Relaxed structures from a DFT study of N on O's site near the interface of SiO2 on the polar faces of GaN

They can include metastable forms and reference structures, such as a clean host or a free molecule. Learned potentials proposed many of the starting structures, and made any amorphous part.

A periodic cell (Ga79H6N76O72Si33, charge +1), relaxed in r2SCAN:
266
Lattice="11.4786 0 0 -0.4415 11.4701 0 0.483 -0.349 25.1699" pbc="T T T"
N 2.296 8.877 0.418
N 8.452 7.239 0.517
N 4.586 11.143 0.606
N 9.369 4.214 0.703
N 6.24 4.91 0.738
N 3.212 5.764 0.717
N 0.106 6.512 0.718
N 5.406 8.038 0.685
N 1.88 0.487 0.836
N 10.704 9.595 0.823
N 7.714 10.38 0.837
N 10.305 1.217 0.911
N 7.185 1.956 0.895
N 1 3.499 0.851
N 4.101 2.755 0.967
Ga 4.063 9.374 1.209
Ga 3.709 0.914 1.348
Ga 8.001 5.465 1.266
Ga 1.871 7.095 1.258
Ga 10.245 7.768 1.256
Ga 7.188 8.578 1.327
Ga 1.025 10.116 1.309
Ga 6.752 0.143 1.382
Ga 8.965 2.463 1.435
Ga 2.753 4.029 1.438
Ga 11.111 4.77 1.361
Ga 4.988 6.231 1.37
Ga 0.557 1.732 1.497
Ga 5.87 3.219 1.524
Ga 9.445 10.917 1.493
N 1.885 7.079 3.249
N 4.077 9.348 3.218
N 6.739 0.154 3.345
N 3.664 0.925 3.333
N 11.132 4.757 3.322
N 8.041 5.529 3.261
N 4.971 6.288 3.315
N 10.236 7.809 3.25
N 7.173 8.569 3.282
N 1.009 10.103 3.278
N 0.571 1.711 3.422
N 8.935 2.472 3.39
N 5.853 3.226 3.441
N 2.753 4.014 3.374
N 9.402 10.876 3.421
Ga 0.108 6.556 3.901
Ga 8.488 7.294 3.936
Ga 5.397 8.08 3.922
Ga 2.335 8.847 3.927
Ga 10.729 9.573 3.943
Ga 1.899 0.409 3.962
Ga 10.272 1.205 4.014
Ga 7.174 1.933 4.009
Ga 4.069 2.715 4.002
Ga 0.986 3.511 3.995
Ga 9.359 4.275 3.961
Ga 6.297 5.032 3.985
Ga 3.203 5.807 3.952
Ga 7.617 10.346 3.971
Ga 4.53 11.111 3.952
N 1.88 0.414 5.928
N 0.983 3.502 5.933
N 9.354 4.279 5.918
N 6.28 5.04 5.941
N 3.214 5.8 5.908
N 0.115 6.555 5.883
N 8.481 7.31 5.907
N 5.406 8.08 5.901
N 2.334 8.859 5.899
N 10.73 9.589 5.908
N 7.61 10.352 5.932
N 4.528 11.122 5.921
N 10.266 1.199 5.966
N 7.153 1.948 5.951
N 4.061 2.731 5.96
Ga 3.645 0.929 6.548
Ga 0.573 1.712 6.545
Ga 8.918 2.487 6.533
Ga 11.13 4.768 6.531
Ga 1.892 7.071 6.514
Ga 10.25 7.815 6.523
Ga 9.389 10.856 6.526
Ga 6.732 0.161 6.57
Ga 5.841 3.253 6.561
Ga 2.737 4.033 6.562
Ga 8.033 5.54 6.59
Ga 4.964 6.312 6.596
Ga 7.16 8.576 6.581
Ga 4.099 9.345 6.569
Ga 1.002 10.11 6.564
N 6.734 0.168 8.534
N 3.64 0.941 8.509
N 0.578 1.716 8.511
N 8.899 2.486 8.466
N 5.83 3.266 8.519
N 2.705 4.052 8.516
N 11.123 4.755 8.486
N 1.916 7.082 8.457
N 10.237 7.814 8.487
N 4.109 9.351 8.543
N 9.401 10.849 8.483
N 8.011 5.533 8.56
N 4.965 6.32 8.579
N 7.16 8.582 8.561
N 0.999 10.123 8.577
Ga 10.244 1.209 9.002
Ga 0.145 6.557 9.011
Ga 7.144 1.974 9.133
Ga 4.039 2.768 9.071
Ga 9.352 4.25 9.129
Ga 2.353 8.827 9.143
Ga 10.694 9.567 9.135
Ga 1.893 0.464 9.152
Ga 0.96 3.503 9.18
Ga 3.195 5.809 9.217
Ga 8.48 7.304 9.191
Ga 7.641 10.371 9.161
Ga 4.521 11.145 9.156
Ga 6.246 5.025 9.252
Ga 5.412 8.086 9.274
N 10.215 1.215 10.886
N 0.217 6.561 10.889
N 3.976 2.807 10.965
N 7.112 1.977 11.092
N 9.343 4.231 11.073
N 2.368 8.859 11.126
N 7.715 10.392 11.113
N 4.505 11.182 11.123
N 0.89 3.466 11.213
N 3.191 5.816 11.168
N 8.487 7.278 11.172
N 10.734 9.508 11.212
N 1.911 0.476 11.262
N 6.198 4.998 11.282
N 5.416 8.125 11.306
Ga 1.032 10.114 11.519
Ga 11.09 4.866 11.608
Ga 6.767 0.18 11.708
Ga 3.756 1.087 11.721
Ga 0.405 1.626 11.685
Ga 8.904 2.443 11.666
Ga 5.72 3.156 11.728
Ga 10.311 7.604 11.665
Ga 9.495 10.943 11.66
Ga 2.701 4.026 11.821
Ga 8.008 5.466 11.798
Ga 1.862 7.062 11.818
Ga 4.081 9.443 11.813
Ga 7.246 8.629 11.864
Ga 4.903 6.32 11.995
O 10.649 6.045 13.078
O 10.959 0.298 13.167
O 4.952 2.031 13.204
H 2.722 3.888 13.343
H 1.672 7.22 13.348
O 8.922 1.958 13.42
O 6.132 11.11 13.411
O 8.219 5.264 13.581
O 7.54 8.863 13.653
O 3.128 9.848 13.684
O 4.801 6.47 13.833
Si 9.822 0.903 14.235
Si 9.642 5.535 14.267
Si 7.125 10.255 14.358
O 8.484 11.102 14.715
Si 5.049 2.356 14.814
O 6.078 3.619 14.937
O 10.223 4.199 14.955
N 3.426 10.702 15.068
Si 2.595 9.259 15.235
O 2.967 5.266 15.314
Si 4.063 6.465 15.26
O 9.662 6.756 15.33
O 10.598 1.621 15.45
O 3.576 2.696 15.379
O 3.201 7.837 15.456
O 5.676 1.148 15.69
O 1.051 3.374 15.677
O 6.166 10.088 15.675
Si 10.952 3.133 15.928
Si 4.912 11.057 15.948
Si 2.573 3.833 15.953
O 1.214 9.415 15.995
O 7.467 5.664 16.112
Si 6.866 4.152 16.255
Si 8.559 6.818 16.499
O 4.966 6.493 16.622
O 8.013 3.115 16.709
O 8.107 8.37 16.679
O 10.361 9.793 16.868
Si 0.382 9.499 17.408
O 4.309 10.806 17.43
O 10.447 3.259 17.476
O 2.716 3.963 17.531
O 5.777 4.205 17.464
Si 8.895 9.521 17.514
O 7.987 10.845 17.702
O 9.191 6.391 17.923
Si 5.383 5.696 17.992
Si 8.927 3.069 18.065
O 0.516 8.105 18.232
O 0.943 10.711 18.349
O 8.687 1.684 18.846
O 6.689 6.254 18.806
Si 2.752 4.761 18.921
Si 4.875 -0.171 18.992
Si 7.998 0.236 19.027
O 4.125 5.632 18.993
O 9.254 9.037 19.017
O 8.478 4.234 19.104
O 1.483 5.751 19.071
Si 8.247 5.841 19.128
O 6.405 0.303 19.173
O 3.962 1.152 19.192
Si 1.029 7.237 19.521
Si 1.173 -0.253 19.904
O 3.998 10.049 19.948
O 2.763 3.58 19.996
O 2.35 7.957 20.112
O 1.627 1.269 20.2
O 10.653 11.014 20.246
Si 3.077 2.024 20.254
Si 9.405 9.997 20.325
O 8.108 10.957 20.362
O 8.716 6.491 20.518
O 11.317 7.081 20.633
Si 2.86 9.304 20.86
O 1.587 10.301 20.914
Si 9.866 7.301 21.324
O 9.576 8.891 21.47
O 3.938 2.119 21.612
O 5.321 0.017 22.34
O 3.221 8.885 22.39
Si 4.826 1.473 22.783
O 9.729 6.758 22.872
O 5.721 8.974 23.404
O 6.054 2.248 23.515
O 4.907 4.468 23.512
O 11.077 4.58 23.547
O 1.106 7.673 23.502
O 9.763 2.238 23.627
O 8.363 4.43 23.625
O 2.32 5.074 23.556
O 6.992 6.585 23.647
O 1.116 1.204 23.721
Si 2.293 8.714 23.739
O 7.786 -0.23 23.797
O 4.287 6.919 23.792
O 8.335 8.657 23.803
O 1.7 10.235 23.819
Ga 5.601 10.712 23.787
O 9.914 10.673 23.814
O 3.695 1.09 23.948
Ga 0.749 5.919 23.926
Si 8.547 7.073 23.942
Si 9.788 3.78 24.046
Ga 6.601 4.01 23.95
Ga 10.853 0.913 24.106
Si 3.772 5.398 24.088
Si 5.744 7.571 24.081
Si 2.319 0.308 24.245
Si 8.447 10.189 24.233
H 7.644 1.574 25.038
H 1.493 3.101 24.996
H 11.126 9.362 24.975
H 4.648 2.43 25.12

A periodic cell (Ga79H6N76O72Si33, charge +1), relaxed in r2SCAN:
266
Lattice="11.4786 0 0 -0.4415 11.4701 0 0.483 -0.349 25.1699" pbc="T T T"
N 2.29 8.862 0.434
N 8.448 7.214 0.529
N 4.583 11.126 0.601
N 9.369 4.196 0.699
N 6.238 4.894 0.739
N 3.21 5.747 0.715
N 0.105 6.495 0.716
N 5.402 8.025 0.687
N 1.882 0.48 0.834
N 0.999 3.485 0.844
N 10.701 9.579 0.825
N 7.712 10.367 0.846
N 10.305 1.201 0.904
N 7.186 1.94 0.891
N 4.098 2.736 0.955
Ga 4.062 9.36 1.215
Ga 3.709 0.898 1.346
Ga 8.002 5.442 1.27
Ga 1.868 7.075 1.262
Ga 10.245 7.751 1.257
Ga 7.186 8.563 1.331
Ga 1.019 10.109 1.314
Ga 6.748 0.129 1.381
Ga 8.966 2.445 1.432
Ga 2.752 4.01 1.432
Ga 11.11 4.753 1.359
Ga 4.987 6.215 1.368
Ga 0.555 1.72 1.493
Ga 5.867 3.2 1.517
Ga 9.446 10.903 1.494
N 1.887 7.066 3.246
N 10.242 7.794 3.246
N 4.08 9.336 3.217
N 6.741 0.139 3.341
N 3.668 0.909 3.328
N 11.136 4.743 3.318
N 8.048 5.513 3.259
N 4.975 6.274 3.311
N 7.178 8.555 3.282
N 1.012 10.091 3.277
N 0.574 1.697 3.415
N 8.941 2.456 3.385
N 5.856 3.209 3.433
N 2.756 3.997 3.367
N 9.408 10.863 3.418
Ga 3.204 5.791 3.942
Ga 0.111 6.541 3.9
Ga 8.497 7.279 3.932
Ga 5.402 8.068 3.917
Ga 2.337 8.834 3.924
Ga 10.733 9.559 3.942
Ga 1.902 0.397 3.959
Ga 10.279 1.19 4.016
Ga 7.18 1.919 4.001
Ga 4.072 2.699 3.995
Ga 0.988 3.494 3.99
Ga 9.366 4.259 3.958
Ga 6.304 5.015 3.974
Ga 7.624 10.335 3.965
Ga 4.533 11.098 3.952
N 1.887 0.401 5.917
N 7.166 1.936 5.94
N 0.987 3.485 5.926
N 9.365 4.267 5.913
N 6.294 5.024 5.925
N 3.218 5.787 5.893
N 0.121 6.542 5.878
N 8.498 7.297 5.899
N 5.416 8.072 5.894
N 2.342 8.848 5.892
N 10.74 9.575 5.9
N 7.625 10.344 5.923
N 4.537 11.11 5.921
N 10.278 1.185 5.966
N 4.067 2.715 5.951
Ga 3.644 0.913 6.545
Ga 8.931 2.474 6.527
Ga 5.851 3.237 6.543
Ga 2.74 4.019 6.545
Ga 11.141 4.756 6.528
Ga 1.897 7.061 6.505
Ga 10.264 7.807 6.529
Ga 9.405 10.841 6.531
Ga 6.747 0.151 6.557
Ga 0.586 1.695 6.553
Ga 8.045 5.529 6.58
Ga 4.974 6.294 6.561
Ga 7.18 8.568 6.559
Ga 4.103 9.332 6.564
Ga 1.009 10.1 6.564
N 1.923 7.073 8.444
N 6.758 0.163 8.52
N 3.64 0.923 8.505
N 0.601 1.694 8.517
N 8.915 2.478 8.459
N 5.84 3.25 8.497
N 2.71 4.041 8.492
N 11.138 4.744 8.48
N 4.982 6.299 8.534
N 10.259 7.812 8.491
N 7.192 8.58 8.531
N 4.12 9.339 8.548
N 9.425 10.835 8.485
N 8.027 5.53 8.551
N 1.01 10.111 8.551
Ga 10.261 1.198 8.998
Ga 4.042 2.757 9.036
Ga 0.157 6.544 9.014
Ga 7.161 1.97 9.121
Ga 9.368 4.243 9.118
Ga 2.334 8.823 9.143
Ga 4.545 11.153 9.118
Ga 1.899 0.42 9.201
Ga 0.971 3.484 9.177
Ga 6.259 5.009 9.216
Ga 3.21 5.8 9.171
Ga 8.505 7.304 9.182
Ga 5.455 8.056 9.193
Ga 10.732 9.565 9.176
Ga 7.665 10.367 9.152
N 10.225 1.215 10.877
N 3.974 2.798 10.923
N 0.228 6.552 10.897
N 7.122 1.985 11.083
N 9.353 4.234 11.059
N 3.227 5.807 11.108
N 2.373 8.84 11.116
N 7.73 10.4 11.106
N 4.541 11.181 11.113
N 0.9 3.458 11.21
N 6.206 4.985 11.244
N 8.504 7.291 11.168
N 5.487 8.089 11.224
N 10.766 9.512 11.22
N 1.922 0.427 11.273
Ga 4.134 9.379 11.504
Ga 11.097 4.861 11.615
Ga 9.53 10.942 11.643
Ga 6.798 0.191 11.707
Ga 3.735 1.078 11.685
Ga 0.428 1.604 11.694
Ga 8.922 2.447 11.657
Ga 5.708 3.146 11.684
Ga 8.012 5.471 11.749
Ga 10.333 7.625 11.655
Ga 2.714 4.031 11.778
Ga 1.899 7.034 11.792
Ga 4.926 6.314 11.922
Ga 7.279 8.648 11.867
Ga 1.054 10.065 11.853
O 11.032 0.38 13.149
O 10.621 6.019 13.089
O 4.821 2.034 13.166
H 2.743 4.012 13.307
H 1.766 7.011 13.326
O 9.006 2.04 13.427
O 6.72 -0.084 13.473
O 8.136 5.318 13.542
O 7.466 8.989 13.658
O 1.225 9.719 13.665
O 4.855 6.545 13.78
Si 9.911 0.979 14.227
Si 9.553 5.573 14.246
Si 7.182 10.412 14.376
O 8.604 11.159 14.725
Si 4.85 2.298 14.78
N 3.767 9.888 14.796
Si 2.104 9.457 14.928
O 6.082 3.35 15.003
O 10.027 4.25 15.027
O 3.3 8.262 15.137
Si 4.097 6.69 15.17
O 3.476 2.979 15.297
O 2.889 5.612 15.321
O 9.56 6.824 15.283
O 10.693 1.718 15.436
O 4.953 0.856 15.531
O 0.954 3.688 15.633
O 6.28 10.262 15.741
Si 10.898 3.25 15.939
Si 2.489 4.119 15.892
Si 4.79 10.793 15.983
O 7.411 5.647 16.08
Si 6.788 4.13 16.25
O 1.415 9.594 16.331
Si 8.505 6.82 16.493
O 4.928 6.772 16.571
O 7.893 3.116 16.829
O 8.095 8.373 16.782
O 10.406 9.732 16.864
O 5.599 4.36 17.335
O 10.383 3.303 17.493
O 2.634 4.181 17.467
O 4.29 10.6 17.496
Si 0.377 9.532 17.574
Si 8.948 9.526 17.558
O 8.07 10.869 17.735
Si 5.332 5.863 17.905
O 9.169 6.339 17.89
Si 8.881 3.095 18.125
O 0.524 8.098 18.318
O 0.793 10.753 18.552
O 6.669 6.315 18.73
O 8.675 1.704 18.906
Si 2.771 4.845 18.915
O 4.086 5.808 18.921
Si 4.885 -0.264 19.016
Si 8.008 0.239 19.044
O 6.407 0.264 19.126
Si 8.208 5.865 19.115
O 9.39 9.132 19.073
O 3.946 1.05 19.191
O 8.418 4.257 19.166
O 1.478 5.756 19.239
Si 1.007 7.252 19.63
O 2.94 3.579 19.873
O 4.047 9.992 20.026
Si 1.153 -0.172 20.092
Si 3.136 2.023 20.232
O 2.29 8.009 20.24
O 1.639 1.36 20.27
Si 9.42 10.05 20.424
O 8.097 10.972 20.392
O 8.654 6.554 20.491
O 10.659 11.082 20.546
O 11.263 7.094 20.693
Si 2.876 9.339 20.957
O 1.675 10.42 21.035
Si 9.803 7.314 21.348
O 9.505 8.896 21.529
O 4.002 2.131 21.584
O 5.341 0.006 22.332
O 3.243 8.909 22.478
Si 4.84 1.458 22.778
O 9.681 6.724 22.871
O 5.737 8.951 23.395
O 6.055 2.23 23.532
O 4.904 4.449 23.508
O 11.07 4.568 23.54
O 1.107 7.652 23.509
O 9.763 2.221 23.618
O 8.359 4.409 23.626
O 2.32 5.052 23.55
O 1.108 1.189 23.713
O 6.976 6.556 23.659
O 7.785 -0.253 23.799
O 4.283 6.901 23.796
O 8.322 8.629 23.839
Si 2.277 8.702 23.788
O 9.907 10.649 23.819
Ga 5.6 10.687 23.784
O 3.684 1.061 23.914
Ga 0.75 5.898 23.927
O 1.646 10.209 23.858
Si 9.786 3.763 24.043
Ga 6.598 3.997 23.956
Si 8.527 7.044 23.964
Ga 10.847 0.892 24.1
Si 3.77 5.38 24.088
Si 5.737 7.555 24.085
Si 2.308 0.291 24.242
Si 8.442 10.166 24.246
H 7.644 1.557 25.034
H 1.49 3.086 24.99
H 11.125 9.349 24.978
H 4.65 2.411 25.109

A periodic cell (Ga79H6N76O72Si33, charge +1, net moment 2 μB), relaxed in r2SCAN:
266
Lattice="11.4786 0 0 -0.4415 11.4701 0 0.483 -0.349 25.1699" pbc="T T T"
N 2.28 8.845 0.431
N 8.438 7.2 0.51
N 4.573 11.11 0.591
N 9.361 4.179 0.69
N 6.231 4.879 0.739
N 3.204 5.73 0.706
N 0.098 6.476 0.707
N 5.391 8.011 0.676
N 1.864 0.455 0.841
N 0.99 3.464 0.839
N 10.688 9.559 0.817
N 7.7 10.352 0.833
N 10.294 1.185 0.898
N 7.177 1.922 0.888
N 4.09 2.72 0.96
Ga 10.234 7.731 1.245
Ga 4.053 9.345 1.208
Ga 3.697 0.879 1.337
Ga 7.995 5.428 1.262
Ga 1.86 7.056 1.256
Ga 7.177 8.547 1.319
Ga 1.005 10.085 1.313
Ga 6.737 0.111 1.374
Ga 8.956 2.428 1.426
Ga 2.742 3.993 1.426
Ga 11.102 4.734 1.351
Ga 4.979 6.201 1.361
Ga 0.543 1.701 1.493
Ga 5.86 3.183 1.516
Ga 9.433 10.885 1.484
N 1.878 7.039 3.239
N 10.231 7.769 3.235
N 4.072 9.311 3.21
N 6.731 0.115 3.335
N 3.658 0.884 3.321
N 11.126 4.717 3.31
N 8.04 5.489 3.25
N 4.967 6.25 3.303
N 7.17 8.531 3.271
N 1.001 10.063 3.274
N 0.562 1.672 3.413
N 8.931 2.431 3.38
N 5.848 3.185 3.43
N 2.746 3.972 3.36
N 9.397 10.839 3.408
Ga 3.197 5.764 3.934
Ga 0.1 6.515 3.89
Ga 8.487 7.254 3.924
Ga 5.394 8.043 3.91
Ga 2.329 8.808 3.916
Ga 10.72 9.533 3.933
Ga 4.524 11.073 3.945
Ga 1.892 0.371 3.951
Ga 10.267 1.163 4.012
Ga 7.171 1.894 3.997
Ga 4.063 2.673 3.988
Ga 0.98 3.469 3.984
Ga 9.355 4.233 3.952
Ga 6.296 4.991 3.969
Ga 7.615 10.309 3.957
N 1.877 0.371 5.91
N 7.156 1.904 5.937
N 4.06 2.683 5.943
N 0.98 3.453 5.919
N 9.354 4.233 5.906
N 6.287 4.99 5.919
N 3.212 5.751 5.884
N 0.109 6.51 5.867
N 8.487 7.265 5.891
N 5.409 8.037 5.887
N 2.333 8.815 5.882
N 10.727 9.545 5.89
N 7.617 10.312 5.916
N 4.528 11.078 5.915
N 10.266 1.152 5.962
Ga 3.635 0.883 6.536
Ga 0.575 1.663 6.545
Ga 8.92 2.442 6.525
Ga 5.842 3.205 6.542
Ga 2.733 3.983 6.541
Ga 11.13 4.72 6.516
Ga 1.889 7.024 6.486
Ga 10.253 7.777 6.519
Ga 0.997 10.067 6.549
Ga 9.395 10.807 6.53
Ga 6.74 0.117 6.551
Ga 8.037 5.497 6.576
Ga 4.967 6.258 6.556
Ga 7.172 8.535 6.554
Ga 4.096 9.298 6.552
N 1.916 7.025 8.42
N 6.752 0.121 8.515
N 3.629 0.888 8.497
N 0.587 1.657 8.507
N 8.904 2.44 8.458
N 5.832 3.211 8.497
N 2.705 3.995 8.489
N 11.126 4.699 8.466
N 8.019 5.492 8.546
N 4.975 6.252 8.527
N 10.249 7.779 8.48
N 7.186 8.542 8.527
N 4.114 9.297 8.538
N 0.998 10.073 8.534
N 9.416 10.795 8.488
Ga 10.251 1.159 8.997
Ga 4.037 2.717 9.046
Ga 0.146 6.503 8.982
Ga 7.15 1.929 9.12
Ga 9.358 4.206 9.117
Ga 2.318 8.776 9.109
Ga 4.534 11.115 9.095
Ga 1.884 0.382 9.182
Ga 0.962 3.446 9.168
Ga 6.255 4.967 9.225
Ga 3.201 5.755 9.164
Ga 8.499 7.264 9.18
Ga 5.452 8.006 9.18
Ga 10.728 9.525 9.178
Ga 7.657 10.325 9.157
N 10.217 1.171 10.879
N 3.979 2.747 10.942
N 0.215 6.505 10.852
N 7.112 1.931 11.077
N 9.345 4.193 11.063
N 3.215 5.749 11.098
N 2.358 8.782 11.067
N 7.723 10.354 11.119
N 4.521 11.133 11.093
N 1.904 0.391 11.245
N 0.892 3.417 11.203
N 6.21 4.938 11.248
N 8.5 7.25 11.162
N 5.479 8.032 11.213
N 10.776 9.471 11.242
Ga 4.119 9.316 11.428
Ga 3.714 1.022 11.649
Ga 8.909 2.403 11.646
Ga 11.094 4.827 11.593
Ga 6.777 0.142 11.702
Ga 0.418 1.567 11.684
Ga 5.715 3.104 11.715
Ga 10.336 7.576 11.651
Ga 9.527 10.898 11.655
Ga 2.706 3.982 11.789
Ga 8.01 5.434 11.768
Ga 1.88 6.983 11.759
Ga 1.082 10.025 11.843
Ga 4.909 6.251 11.934
Ga 7.267 8.593 11.864
O 10.636 6.042 13.05
O 10.984 0.341 13.169
O 4.927 2.059 13.217
H 2.731 3.914 13.315
H 1.673 6.966 13.276
O 8.931 1.987 13.417
O 6.146 11.218 13.447
O 8.185 5.321 13.564
O 1.567 9.853 13.615
O 7.435 8.897 13.671
O 4.809 6.396 13.77
Si 9.843 0.941 14.227
Si 9.611 5.589 14.241
Si 7.124 10.322 14.364
O 8.52 11.117 14.697
Si 5.003 2.468 14.797
O 6.09 3.676 14.887
O 3.147 8.04 14.935
Si 2.265 9.371 14.945
O 10.154 4.258 14.963
Si 3.97 6.623 15.12
N 3.594 10.52 15.207
O 2.85 5.454 15.313
O 9.647 6.839 15.279
O 3.547 2.885 15.361
O 10.582 1.683 15.458
O 5.515 1.235 15.737
O 1.003 3.48 15.671
O 6.215 10.228 15.739
Si 10.907 3.207 15.927
Si 2.51 3.995 15.938
O 7.414 5.835 16.057
Si 4.972 11.158 16.124
Si 6.818 4.315 16.192
O 1.418 9.519 16.275
O 4.819 6.776 16.525
Si 8.555 6.95 16.454
O 7.924 3.268 16.727
O 8.188 8.524 16.669
O 10.45 9.929 16.926
O 5.653 4.44 17.32
O 10.381 3.359 17.469
O 2.636 4.107 17.521
Si 8.968 9.656 17.544
Si 0.436 9.602 17.558
O 4.413 10.862 17.586
O 8.034 10.967 17.751
Si 5.3 5.935 17.864
O 9.154 6.49 17.883
Si 8.86 3.207 18.064
O 0.482 8.179 18.334
O 0.965 10.803 18.519
O 6.63 6.442 18.687
O 8.648 1.827 18.863
Si 2.761 4.878 18.92
O 4.077 5.834 18.905
Si 8.045 0.349 19.087
O 8.384 4.375 19.089
Si 8.166 5.985 19.073
O 9.323 9.18 19.053
Si 4.937 -0.135 19.159
O 1.475 5.822 19.182
O 6.457 0.373 19.301
O 3.989 1.162 19.325
Si 0.993 7.304 19.614
O 2.918 3.681 19.97
O 4.074 10.037 20.043
Si 1.227 -0.122 20.055
O 2.269 8.077 20.229
O 1.631 1.43 20.265
Si 3.113 2.124 20.318
Si 9.455 10.089 20.401
O 8.194 11.095 20.413
O 8.617 6.63 20.472
O 10.732 11.071 20.451
O 11.252 7.107 20.675
Si 2.889 9.383 20.964
O 1.734 10.511 21.051
Si 9.793 7.348 21.329
O 9.535 8.939 21.511
O 3.932 2.204 21.699
O 5.333 0.038 22.317
O 3.241 8.924 22.48
Si 4.817 1.469 22.818
O 9.667 6.733 22.842
O 5.724 8.946 23.384
O 4.911 4.461 23.491
O 11.056 4.565 23.528
O 2.316 5.027 23.544
O 1.114 7.628 23.491
O 6.034 2.225 23.581
O 9.758 2.213 23.605
O 8.352 4.405 23.619
O 6.963 6.55 23.646
O 1.106 1.174 23.712
O 7.77 -0.261 23.786
O 4.263 6.899 23.789
O 8.311 8.623 23.818
Si 2.272 8.686 23.785
O 9.895 10.645 23.81
Ga 5.584 10.685 23.765
Ga 0.75 5.879 23.918
Si 8.516 7.037 23.944
O 1.616 10.182 23.863
O 3.686 1.007 23.952
Si 9.778 3.753 24.035
Ga 6.593 3.999 23.962
Ga 10.84 0.884 24.096
Si 3.765 5.37 24.077
Si 5.723 7.549 24.074
Si 8.429 10.159 24.232
Si 2.29 0.261 24.252
H 7.629 1.543 25.031
H 1.482 3.061 24.985
H 11.117 9.331 24.97
H 4.658 2.4 25.116
